full-Heusler Co2FeSi, Cu dopant on a Fe site (CuFe), on 1 of 8 sublattice sites by rev-vdW-DF2 -> DOS within ~0.4 eV of E_F 0.982 states/eV per atom, spin polarisation of the electronic states near the Fermi level -59.22 %, net spin magnetic moment per cell 38.32 μ_B, maximum local spin moment 2.724 μ_B
GeNiZr4 (I422), Sb dopant on a Ge site (SbGe), on 1 of 4 sublattice sites by r²SCAN -> DOS within ~0.4 eV of E_F 1.062 states/eV per atom
Nb3Mo9S6As2Se16 (P321), middle pair by rVV10 -> DOS within ~0.4 eV of E_F 0.417 states/eV per atom, pair interaction energy E_int (negative values indicate attraction) 0.043 eV
SrPdSn3 (I4mm), Zr substituting for Sr, 1 in 5 by HSE -> DOS within ~0.4 eV of E_F 0.313 states/eV per atom
B2Rh5Sc2V (P4/mbm), Mo dopant on a vanadium site (Mo_V), on 1 of 4 sublattice sites by r²SCAN -> DOS within ~0.4 eV of E_F 0.417 states/eV per atom, spin polarisation of the electronic states near the Fermi level 27.76 %, net spin magnetic moment per cell 5.803 μ_B, maximum local spin moment 1.655 μ_B
TaW2SnS8, sheet by LDA -> DOS within ~0.4 eV of E_F 0.312 states/eV per atom
Al3GaMn4Nb4Ni4 (P-43m) by LDA -> DOS within ~0.4 eV of E_F 0.828 states/eV per atom, formation energy referenced to the F-43m phases of NbMnNiAl and NbMnNiGa -0.053 meV atom⁻¹
MoS8TiW2 (Pmm2), neutral S vacancy defect (VS) (next to 2 Ti and 1 W), 24 atoms per supercell by r²SCAN+D3(BJ) (remark: doubtful: the average over energy may be far from the value at the Fermi level itself, and can even change the other way) -> DOS within ~0.4 eV of E_F 0.155 states/eV per atom
Al4NiPt3 (P4/mmm), Ag dopant on a Pt site (AgPt) (14-fold site), on 1 of 12 sublattice sites by HSE -> DOS within ~0.4 eV of E_F 0.270 states/eV per atom
TaWS2Se2 (R3m), neutral S vacancy (next to 3 W), 24-atom cell by optB88-vdW -> DOS within ~0.4 eV of E_F 0.417 states/eV per atom
S8TaV2W (P-6m2), Cl dopant on a S site (Cl_S) (site 4 of 4), on 1 of 24 sublattice sites by r²SCAN+D3(BJ) -> DOS within ~0.4 eV of E_F 0.444 states/eV per atom, spin polarisation of the electronic states near the Fermi level -25.50 %, net spin magnetic moment per cell 7.515 μ_B, maximum local spin moment 1.022 μ_B
LaPt2Zn2 (P2/m), Ag dopant on a Zn site (AgZn), on 1 of 12 sublattice sites by AM05 -> DOS within ~0.4 eV of E_F 0.471 states/eV per atom
MoSi10W4 (C2/m) by SCAN+rVV10 -> DOS within ~0.4 eV of E_F 0.095 states/eV per atom
CMn8N (Fm-3m) by BEEF-vdW -> DOS within ~0.4 eV of E_F 1.306 states/eV per atom, spin polarisation of the electronic states near the Fermi level 24.22 %, maximum local spin moment 3.452 μ_B
MgTi2Sn (P4/mmm), neutral Mg vacancy, 32-atom cell by HSE -> DOS within ~0.4 eV of E_F 0.652 states/eV per atom
IrMg4Zn (I4/mcm), Pt dopant on an Ir site (PtIr), on 1 of 8 sublattice sites by LDA -> DOS within ~0.4 eV of E_F 0.408 states/eV per atom